DFT results

| Compound | Symmetry | Case | Theory | Remark | Result |
|---|---|---|---|---|---|
| TaCu₃Po₃Se | Cm | - | DFT (r2SCAN) | - | enthalpy of formation -0.01 eV/atom |
| tetragonal Fe₃B | I4̄ | - | DFT (r2SCAN) | - | K0 194 GPa |
| (001)-oriented RbLiO surface | P4/nmm | - | band alignment in G0W0 (on r2SCAN's bands) | - | G0W0 ionization potential of the most stable surface 2.71 eV; EA (G0W0) -1.76 eV |
| Ca3Cd2O5 | Immm | - | r2SCAN+rVV10 | - | enthalpy of formation -2.51 eV/atom |
| GeSb₄Te₄ | P3̄m1 | - | r2SCAN+rVV10 | - | volume per atom 30.8 Å^3/atom |
| (001)-oriented CsRh₂Sb₂ surface | I4/mmm | - | r2SCAN+rVV10 | - | surface energy σ 0.43 J/m2 |
| Ba₃Tl₂P₄ | C2/c | - | hybrid DFT (HSE06) | - | calculated E_gap 1.25 eV |
| FeThO₃ | Pnma | ion: Cu, by: interstitial, directions: 1 | r2SCAN+U (on a learned potential's structures, which DFT didn't relax again where its forces were small, with any size correction from that potential's own relaxations) | - | interstitial Cu migration barrier along the lowest-energy path 1.37 eV |
| Al₃₁Sn₂Sb₁₅As₁₆ | P1 | - | HSEsol | - | enthalpy of formation -0.39 eV/atom |
| Na5InC12(BH4)2 | P21/m | - | r2SCAN+rVV10 | - | ρ_calc 2.09 g/cm³; decomposition energy (negative if stable) 34 meV per atom; cohesive energy 4.89 eV/atom; density of states at the Fermi level 0.18 per eV per atom |
| NbAg | Cmme | - | DFT (r2SCAN) | - | net magnetic moment μ 0.00 Bohr magnetons per atom |
| Cs₂SnSe₃ | C2/m | - | hybrid DFT (HSE06) | - | calculated minimum direct energy gap 2.78 eV; calculated band gap including spin-orbit coupling 2.75 eV |
| Zr₄Fe₇Si | R3̄m | - | DFT (r2SCAN) | the magnetic order is undecided | maximum atomic magnetic moment μ_max 2.51 μ_B; net magnetization 0.76 T; magnitude of the spin polarization at the Fermi level 13 %; magnetic energy difference ΔE = E_other − EFM (lowest-energy other order) 3 meV per magnetic atom |
| Li₂CdSiS₄ | P4̄2₁m | Ag_Cd center | the study of a defect (r2SCAN, against HSE06's band edges, with one trapped carrier's self-interaction removed) | - | defect formation energy at mid-gap under the most favorable growth conditions -0.22 eV |
| HgGa₂Se₂ | R3̄m | - | r2SCAN+rVV10 | - | net magnetic moment μ 0.00 Bohr magnetons per atom |
| Na₄W₅S₂₀ | P1 | - | r2SCAN+rVV10 | - | K0 26 GPa |